First-principles data

KNbO3 with the perovskite structure, (001) film at 0% biaxial strain, space group R3m, pseudocubic axes a ≤ b, single domain at 0 K and fixed strain by r²SCAN+rVV10 with PBEsol's Born charges and ε∞ (remark: this method missed its lab check; the cell is polar, so this may be a frozen ferroelectric's response) -> minimum principal static relative permittivity 28.0, intermediate principal static dielectric constant 48.9, static dielectric constant ε_s (largest principal component) 49.8
Ruddlesden-Popper Ca3Zr2O7, (001) film at +2% biaxial strain, space group Cmc21, the ideal Ruddlesden-Popper cell's axes a ≤ b, single domain at 0 K and fixed strain by DFT (PBEsol) (remark: not checked against measurements; the cell is polar, so this may be a frozen ferroelectric's response) -> minimum principal static relative permittivity 21.3, intermediate principal static dielectric constant 35.6, static dielectric constant ε_s (largest principal component) 37.6
Hf-doped BaTiO3 perovskite (5 Hf replacing Ti per 8 f.u.), one quasi-random cell, stress-free, space group Amm2, pseudocubic axes a ≤ b ≤ c, single domain at 0 K and fixed strain by DFT (PBEsol) (remark: the same calculation in r2SCAN+rVV10 missed its lab check; the cell is polar, so this may be a frozen ferroelectric's response; its symmetry isn't settled) -> minimum principal static relative permittivity 52.8, intermediate principal static dielectric constant 58.7, static dielectric constant ε_s (largest principal component) 76.4
Ba-doped SrTiO3 perovskite (1 Ba replacing Sr per 4 f.u.), stress-free, space group Pm, pseudocubic axes a ≤ b ≤ c, single domain at 0 K and fixed strain by r²SCAN+rVV10 with PBEsol's Born charges and ε∞ (remark: this method missed its lab check; a lower form of the perovskite cell exists; functionals disagree over twofold along one direction; the cell is polar, so this may be a frozen ferroelectric's response; omits the quantum motion that keeps real SrTiO3 non-polar) -> minimum principal static relative permittivity 103, intermediate principal static dielectric constant 200, static dielectric constant ε_s (largest principal component) 482
CaTiO3 with the perovskite structure, (001) film at -1% biaxial strain, space group Pm, pseudocubic axes a ≤ b, single domain at 0 K and fixed strain by DFT (PBEsol) (remark: the same calculation in r2SCAN+rVV10 missed its lab check; functionals disagree over twofold along one direction; functionals disagree on whether it's polar; the cell is polar, so this may be a frozen ferroelectric's response; r2SCAN+rVV10 overestimates undoped CaTiO3's permittivity) -> minimum principal static relative permittivity 131, intermediate principal static dielectric constant 137, static dielectric constant ε_s (largest principal component) 139
perovskite CaSnO3, stress-free, space group Pnma, pseudocubic axes a ≤ b ≤ c, single domain at 0 K and fixed strain by DFT (PBEsol) -> minimum principal static relative permittivity 14.9, intermediate principal static dielectric constant 15.5, static dielectric constant ε_s (largest principal component) 25.3
Sr-doped rutile TiO2 with 1 Sr replacing Ti and 2 interstitial H per 8 formula units, lowest arrangement found, stress-free, space group Cm, the ideal rutile cell's axes a ≤ b, single domain at 0 K and fixed strain by r²SCAN+rVV10 with PBEsol's Born charges and ε∞ (remark: this method missed its lab check; the rutile cell is partly reconstructed; functionals disagree on how polar it is; undoped rutile TiO2 comes out much too soft) -> minimum principal static relative permittivity 15.9, intermediate principal static dielectric constant 35.5, static dielectric constant ε_s (largest principal component) 73.0
perovskite CaTiO3 with 1 Sc for Ti and 1 F for O in 8 formula units, lowest arrangement found, stress-free, space group P1, pseudocubic axes a ≤ b ≤ c, single domain at 0 K and fixed strain by r²SCAN+rVV10 with PBEsol's Born charges and ε∞ (remark: this method missed its lab check; functionals disagree on how polar it is; the cell is polar, so this may be a frozen ferroelectric's response; r2SCAN+rVV10 overestimates undoped CaTiO3's permittivity) -> minimum principal static relative permittivity 118, intermediate principal static dielectric constant 137, static dielectric constant ε_s (largest principal component) 239
rutile TiO2 with 1 Lu for Ti and 1 interstitial H in 8 formula units, lowest arrangement found, stress-free, space group P1, the ideal rutile cell's axes a ≤ b, single domain at 0 K and fixed strain by DFT (PBEsol) (remark: the same calculation in r2SCAN+rVV10 missed its lab check; undoped rutile TiO2 comes out much too soft) -> minimum principal static relative permittivity 33.6, intermediate principal static dielectric constant 85.2, static dielectric constant ε_s (largest principal component) 120
rutile-type TiO2 with 3 Ce substituted for Ti per 8 formula units, one quasi-random cell, stress-free, space group C2, the ideal rutile cell's axes a ≤ b, single domain at 0 K and fixed strain by DFT-LDA (remark: the same calculation in r2SCAN+rVV10 missed its lab check; the cell is polar, so this may be a frozen ferroelectric's response; undoped rutile TiO2 comes out much too soft) -> minimum principal static relative permittivity 29.9, intermediate principal static dielectric constant 48.1, static dielectric constant ε_s (largest principal component) 52.4
rutile TiO2 codoped with 1 Al_Ti and 1 F_O per 16 f.u., lowest arrangement found, stress-free, space group Cm, the ideal rutile cell's axes a ≤ b, single domain at 0 K and fixed strain by DFT-LDA (remark: the same calculation in r2SCAN+rVV10 missed its lab check; the cell is polar, so this may be a frozen ferroelectric's response; undoped rutile TiO2 comes out much too soft) -> minimum principal static relative permittivity 115, intermediate principal static dielectric constant 117, static dielectric constant ε_s (largest principal component) 245
rutile-type TiO2 with 2 substitutional Sc on the Ti sublattice and 1 vacancy on the O sublattice per 8-formula-unit cell, lowest arrangement found, (110) film at -2% biaxial strain, space group Imm2, the ideal rutile cell's axes a ≤ b, single domain at 0 K and fixed strain by DFT (PBEsol) (remark: the same calculation in r2SCAN+rVV10 missed its lab check; for one orientation of the dopants; undoped rutile TiO2 comes out much too soft) -> minimum principal static relative permittivity 17.8, intermediate principal static dielectric constant 33.2, static dielectric constant ε_s (largest principal component) 35.0
Ruddlesden-Popper Sr3Ti2O7 with 2 La_Sr + 2 Sc_Ti in a supercell of 2 formula units, lowest arrangement found, stress-free, space group P-1, the ideal Ruddlesden-Popper cell's axes a ≤ b, single domain at 0 K and fixed strain by r²SCAN+rVV10 with PBEsol's Born charges and ε∞ (remark: this method missed its lab check; a very soft mode makes the permittivity uncertain along one axis) -> minimum principal static relative permittivity 27.3, intermediate principal static dielectric constant 32.3, static dielectric constant ε_s (largest principal component) 76.8
rutile-type TiO2 with 3 Te substituted for Ti per 8 formula units, one quasi-random cell, stress-free, space group C2, the ideal rutile cell's axes a ≤ b, single domain at 0 K and fixed strain by DFT (PBEsol) (remark: the same calculation in r2SCAN+rVV10 missed its lab check; the cell is polar, so this may be a frozen ferroelectric's response; undoped rutile TiO2 comes out much too soft) -> minimum principal static relative permittivity 13.7, intermediate principal static dielectric constant 76.8, static dielectric constant ε_s (largest principal component) 92.9
perovskite-phase CaTiO3 with 2 gallium substituted for titanium and 1 oxygen vacancy for every 8 formula units, lowest arrangement found, stress-free, space group Pm, pseudocubic axes a ≤ b ≤ c, single domain at 0 K and fixed strain by r²SCAN+rVV10 with PBEsol's Born charges and ε∞ (remark: this method missed its lab check; functionals disagree over twofold along one direction; the cell is polar, so this may be a frozen ferroelectric's response; r2SCAN+rVV10 overestimates undoped CaTiO3's permittivity) -> minimum principal static relative permittivity 75.7, intermediate principal static dielectric constant 82.1, static dielectric constant ε_s (largest principal component) 197
Al-doped rutile TiO2 with 1 Al replacing Ti and 1 interstitial H per 8 formula units, lowest arrangement found, (110) film clamped to the lattice of SnO2, space group P1, the ideal rutile cell's axes a ≤ b, single domain at 0 K and fixed strain by DFT (PBEsol) (remark: the same calculation in r2SCAN+rVV10 missed its lab check; the cell is polar, so this may be a frozen ferroelectric's response; undoped rutile TiO2 comes out much too soft) -> minimum principal static relative permittivity 46.7, intermediate principal static dielectric constant 53.1, static dielectric constant ε_s (largest principal component) 66.4
perovskite-type SrTiO3 in which lanthanum replaces 1 of the strontium atoms and nitrogen replaces 1 of the oxygen atoms in 8 formula units, lowest arrangement found, stress-free, space group C2, pseudocubic axes a ≤ b ≤ c, single domain at 0 K and fixed strain by DFT-LDA (remark: the same calculation in r2SCAN+rVV10 missed its lab check; functionals disagree on whether it's polar; the cell is polar, so this may be a frozen ferroelectric's response; omits the quantum motion that keeps real SrTiO3 non-polar) -> minimum principal static relative permittivity 216, intermediate principal static dielectric constant 242, static dielectric constant ε_s (largest principal component) 432
rutile TiO2 with 2 Al for Ti and 1 O vacancy in 8 formula units, lowest arrangement found, (101) film clamped to the lattice of IrO2, space group P1, the ideal rutile cell's axes, single domain at 0 K and fixed strain by r²SCAN+rVV10 with PBEsol's Born charges and ε∞ (remark: this method missed its lab check; undoped rutile TiO2 comes out much too soft) -> minimum principal static relative permittivity 28.2, intermediate principal static dielectric constant 31.2, static dielectric constant ε_s (largest principal component) 70.4
TiO2 in its rutile form, (001) film strained 25% of the way to the lattice of MoO2, space group I212121, the ideal rutile cell's axes a ≤ b, single domain at 0 K and fixed strain by DFT-LDA (remark: the same calculation in r2SCAN+rVV10 missed its lab check; its symmetry isn't settled; undoped rutile TiO2 comes out much too soft) -> minimum principal static relative permittivity 251, intermediate principal static dielectric constant 258, static dielectric constant ε_s (largest principal component) 500
rutile TiO2 codoped with 1 Al_Ti and 1 F_O per 8 f.u., lowest arrangement found, (001) film at +2% biaxial strain, space group Cm, the ideal rutile cell's axes a ≤ b, single domain at 0 K and fixed strain by r²SCAN+rVV10 with PBEsol's Born charges and ε∞ (remark: this method missed its lab check; the cell is polar, so this may be a frozen ferroelectric's response; undoped rutile TiO2 comes out much too soft) -> minimum principal static relative permittivity 74.4, intermediate principal static dielectric constant 105, static dielectric constant ε_s (largest principal component) 149
anatase TiO2 supercell of 16 formula units with 1 Sr and 2 Ta substituting for Ti, lowest arrangement found, stress-free, space group C2, the ideal anatase cell's axes a ≤ b, single domain at 0 K and fixed strain by DFT (PBEsol) (remark: the same calculation in r2SCAN+rVV10 missed its lab check) -> minimum principal static relative permittivity 27.2, intermediate principal static dielectric constant 50.9, static dielectric constant ε_s (largest principal component) 54.6
superlattice of alternating rutile TiO2 and SnO2 layers in the (100) orientation, 2 and 2 cation planes in turn, stress-free, space group Pc, the ideal rutile cell's axes, single domain at 0 K and fixed strain by r²SCAN+rVV10 with PBEsol's Born charges and ε∞ (remark: this method missed its lab check; the cell is polar, so this may be a frozen ferroelectric's response; undoped rutile TiO2 comes out much too soft) -> minimum principal static relative permittivity 20.8, intermediate principal static dielectric constant 30.9, static dielectric constant ε_s (largest principal component) 52.5
rocksalt-structured MgO/BeO superlattice with (001) interfaces, 4 and 2 cation planes in turn, stress-free, space group Pmn21, pseudocubic axes a ≤ b, single domain at 0 K and fixed strain by DFT-LDA (remark: not checked against measurements; the rock-salt cell is probably only metastable; r2SCAN+rVV10 misses the rise in permittivity seen in real (Be,Mg)O films) -> minimum principal static relative permittivity 10.1, intermediate principal static dielectric constant 10.5, static dielectric constant ε_s (largest principal component) 11.3
Ruddlesden-Popper Sr2TiO4 with 2 Sn for Ti in 4 formula units, lowest arrangement found, stress-free, space group P21/c, the ideal Ruddlesden-Popper cell's axes a ≤ b, single domain at 0 K and fixed strain by DFT-LDA (remark: the same calculation in r2SCAN+rVV10 missed its lab check) -> minimum principal static relative permittivity 15.8, intermediate principal static dielectric constant 25.3, static dielectric constant ε_s (largest principal component) 26.4